Q: What does PET-MAD-S 1.6 (machine-learned potential) give for Ga3PAsSb in #156?
A: The frequency of the lowest Γ-point optical mode (negative values denote imaginary frequencies) is 52.88 cm⁻¹, the lattice thermal conductivity at 300 K, averaged over x, y and z is 21.14 W/(m·K), the κ_L perpendicular to c at 300 K is 23.18 W/(m·K), the c-axis lattice thermal conductivity at 300 K is 17.06 W/(m·K) and the average lattice thermal conductivity of the isotopically pure crystal at 300 K is 21.61 W/(m·K).

Q: What does r²SCAN give for the sodium copper oxide NaCu3O2 in #164 (remark: doubtful: two programs disagree under PBEsol)?
A: The formation energy from the elements is -0.7 eV atom⁻¹.

Task: estimate the MACE-MPA-0 (machine-learned potential) result for ordered Si0.25Ge0.75 in #160 (-1.5% equibiaxial strain in (0001)).
Answer: cell volume per atom 22 Å^3/atom

Q: What does r²SCAN give for the magnesium lanthanum niobium oxide Mg2LaNbO6 in #146?
A: The formation energy from the elements is -3.1 eV atom⁻¹.

Q: What does DFT-LDA give for the gallium bismuth sulfide GaBiS2 in #13?
A: The formation energy from the elements is -0.6 eV atom⁻¹.

Q: What does GGA-PBEsol give for Ag2ZnSiSe3S in #31?
A: The isotropic shear modulus μ (Hill approximation) is 19.10 GPa, the Hill-averaged Young's modulus is 51.97 GPa, the highest Γ-point phonon frequency of the simulation cell is 477.3 cm⁻¹, the mixing energy relative to Ag2ZnSiS4 and Ag2ZnSiSe4 in the Pmn21 structure is -4.340 meV/atom, the Hill-averaged Poisson ratio is 0.360 and the longitudinal wave velocity of the polycrystalline aggregate is 4.060 km s⁻¹.

Task: estimate the PET-OMat-S (machine-learned potential) result for the tungsten carbide W4C3 in #160.
Answer: cell volume per atom 11 Å^3/atom

Task: estimate the r²SCAN result for Ti4IrZn3 in P4/mmm.
Answer: cell volume per atom 15 Å^3/atom

Q: What does r2SCAN+SOC give for Ti3VC2N2 in #65?
A: The formation energy from the elements is -1.4 eV atom⁻¹.

Q: What does SCAN+rVV10 give for the cobalt tin fluoride CoSnF6 in #148?
A: The largest atomic spin magnetic moment is 2.789 μ_B.

Task: estimate the LAK result for BiSb3P4S4 in P1.
Answer: average electron effective mass 0.35 mₑ

Task: estimate the PET-OMat-S (machine-learned potential) result for antifluorite Mg2C (+2.25% equibiaxial strain in (110)).
Answer: cell volume per atom 14 Å^3/atom

Q: What does GGA-PBEsol give for D022-TiGa3?
A: The Debye temperature from elastic constants is 456.7 K.

Task: estimate the HSE06+D3(BJ) result for InSbS3 in C2/m (-1% biaxial strain in the (100) plane) (remark: without LO-TO splitting).
Answer: highest optical phonon frequency at Γ 340 cm⁻¹

Q: What does GGA-PBEsol give for ordered Sn0.2Si0.8C in #119?
A: The average electron effective mass is 0.29 mₑ.

Q: What does MACE-MPA-0 (machine-learned potential) give for MAX-phase Ti2AlN ([1-100] axis strained uniaxially by +1%)?
A: The E(ε) − E(0) is 1.078 meV/atom and the applied uniaxial stress (σ > 0 for tension) is 2.614 GPa.